crystal & space group & case & theory & result \\
\hline
Al4AgAu3La2 & #115 & - & r2SCAN+SOC & density of electronic states g(E) within roughly 0.4 eV on either side of the Fermi level 0.497 states/eV per atom \\
hcp Au & - & Zn on a lattice site, substituted fraction x = 1/36 & HSE & density of electronic states g(E) within roughly 0.4 eV on either side of the Fermi level 0.277 states/eV per atom \\
Bi5S7 & #12 & - & SG4 & density of electronic states g(E) within roughly 0.4 eV on either side of the Fermi level 0.299 states/eV per atom \\
Al9CuAgPt & #99 & Ga substituting for Al (site 9 of 9), substituted fraction x = 1/36 & r2SCAN+rVV10 & density of electronic states g(E) within roughly 0.4 eV on either side of the Fermi level 0.281 states/eV per atom \\
Co5NiS8 & I-4m2 & - & HISS & density of electronic states g(E) within roughly 0.4 eV on either side of the Fermi level 0.288 states/eV per atom \\
Ti & #12 & Hf on a lattice site (site 1 of 2), substituted fraction x = 1/36 & r2SCAN+SOC & density of electronic states g(E) within roughly 0.4 eV on either side of the Fermi level 1.265 states/eV per atom \\
Ti4CoAl3 & Cm & - & vdW-DF-C09 & density of electronic states g(E) within roughly 0.4 eV on either side of the Fermi level 0.974 states/eV per atom \\
epsilon-Co3N & - & C substituting for N, substituted fraction x = 1/6 & LDA+U & density of electronic states g(E) within roughly 0.4 eV on either side of the Fermi level 0.331 states/eV per atom; degree of spin polarisation around E_F 6.73 %; total spin moment per cell 25.74 Bohr magnetons; max. atomic spin moment m_s 1.521 Bohr magnetons \\
Ba4AgZn & P4/mmm & - & HSE & density of electronic states g(E) within roughly 0.4 eV on either side of the Fermi level 0.916 states/eV per atom \\
NbMoCo4 & R-3m & neutral Co-on-Nb antisite, 36-atom cell & HSE12s & density of electronic states g(E) within roughly 0.4 eV on either side of the Fermi level 0.328 states/eV per atom; degree of spin polarisation around E_F 9.56 %; total spin moment per cell 57.63 Bohr magnetons; max. atomic spin moment m_s 2.362 Bohr magnetons \\
Sc8C3O & #166 & neutral Sc vacancy (next to 2 C and 1 O), calculated in a cell of 48 atoms & GGA-PBEsol & density of electronic states g(E) within roughly 0.4 eV on either side of the Fermi level 0.732 states/eV per atom \\
Au2Pd6Zr & #12 & neutral Pd vacancy (next to 3 Au and 9 Pd), calculated in a cell of 36 atoms & GGA-PBEsol & density of electronic states g(E) within roughly 0.4 eV on either side of the Fermi level 0.578 states/eV per atom \\
Ti4BaO6 & #123 & Hf substituting for Ti (4-fold site), substituted fraction x = 1/12 & GGA-PBEsol & density of electronic states g(E) within roughly 0.4 eV on either side of the Fermi level 0.420 states/eV per atom \\
Ni2B & #62 & neutral Ni vacancy (15-fold site), calculated in a cell of 24 atoms & HSE & density of electronic states g(E) within roughly 0.4 eV on either side of the Fermi level 0.352 states/eV per atom \\
ZnTiZr4 & #65 & neutral Zr vacancy (site 1 of 2), calculated in a cell of 36 atoms & r²SCAN & density of electronic states g(E) within roughly 0.4 eV on either side of the Fermi level 1.232 states/eV per atom \\
Pt15CuBa8 & #166 & - & r²SCAN & density of electronic states g(E) within roughly 0.4 eV on either side of the Fermi level 0.427 states/eV per atom \\
Co5Ru4NbTa2 & #6 & neutral Ta vacancy (next to 6 Co and 6 Ru), calculated in a cell of 24 atoms & HISS & density of electronic states g(E) within roughly 0.4 eV on either side of the Fermi level 0.643 states/eV per atom \\
ZnSc3C & #63 & - & vdW-DF3-opt2 & density of electronic states g(E) within roughly 0.4 eV on either side of the Fermi level 0.990 states/eV per atom \\
Al3NiY3 & #2 & Cu substituting for Ni, substituted fraction x = 1/4 & GGA-PBEsol & density of electronic states g(E) within roughly 0.4 eV on either side of the Fermi level 0.861 states/eV per atom \\
Cu2La2O5 & #55 & As substituting for Cu, substituted fraction x = 1/8 & DFT-LDA & density of electronic states g(E) within roughly 0.4 eV on either side of the Fermi level 0.207 states/eV per atom \\
FeRu3La2 & #166 & neutral Ru vacancy, calculated in a cell of 24 atoms & optB86b-vdW & density of electronic states g(E) within roughly 0.4 eV on either side of the Fermi level 1.148 states/eV per atom; degree of spin polarisation around E_F -20.45 %; total spin moment per cell 9.494 Bohr magnetons; max. atomic spin moment m_s 2.284 Bohr magnetons \\
Ca4Al3Si & Pmm2 & neutral Al-on-Si antisite, 32-atom cell & SCAN+rVV10 & density of electronic states g(E) within roughly 0.4 eV on either side of the Fermi level 0.575 states/eV per atom \\
Y5Si3 & #193 & - & mBEEF & density of electronic states g(E) within roughly 0.4 eV on either side of the Fermi level 0.535 states/eV per atom \\
ordered Sn0.5Si3Ge2.5C & #1 & As substituting for Ge (site 1 of 5), substituted fraction x = 1/10 & HSEsol & density of electronic states g(E) within roughly 0.4 eV on either side of the Fermi level 0.107 states/eV per atom \\
Al2Cu3Y & #191 & - & rVV10 & density of electronic states g(E) within roughly 0.4 eV on either side of the Fermi level 0.462 states/eV per atom \\
Au4GeSb3 & Pm-3m & neutral Au vacancy (next to 6 Sb), 32-atom cell & HSE & density of electronic states g(E) within roughly 0.4 eV on either side of the Fermi level 0.386 states/eV per atom \\
AlCu5Ti6 & #99 & neutral Cu vacancy (site 1 of 5), calculated in a cell of 48 atoms & N12 & density of electronic states g(E) within roughly 0.4 eV on either side of the Fermi level 0.682 states/eV per atom \\
HfPtSe3Te & C2/m & - & rev-vdW-DF2 & density of electronic states g(E) within roughly 0.4 eV on either side of the Fermi level 0.270 states/eV per atom \\
TaPt & P4/nmm & - & r2SCAN+rVV10 & density of electronic states g(E) within roughly 0.4 eV on either side of the Fermi level 0.454 states/eV per atom \\
Zr2Hf5C7 & #139 & N substituting for C (next to 2 Hf and 4 Zr), 14.3% N substitution & rev-vdW-DF2 & density of electronic states g(E) within roughly 0.4 eV on either side of the Fermi level 0.152 states/eV per atom \\
Ge3Si2C & #156 & - & r²SCAN & density of electronic states g(E) within roughly 0.4 eV on either side of the Fermi level 0.110 states/eV per atom \\
CoIrF6 & R-3 & neutral Co-on-Ir antisite, 32-atom cell & GGA-PBEsol & density of electronic states g(E) within roughly 0.4 eV on either side of the Fermi level 0.834 states/eV per atom; degree of spin polarisation around E_F -56.83 %; total spin moment per cell 19.83 Bohr magnetons; max. atomic spin moment m_s 2.956 Bohr magnetons \\